| Formula | Space group | Functional | Enthalpy of formation [eV per atom] |
|---|---|---|---|
| Cs3Ag2SnAs3 | P-62m | HSEsol | -0.36 |
| KPd3O6 | C2/m | HSE06+D3 | -0.51 |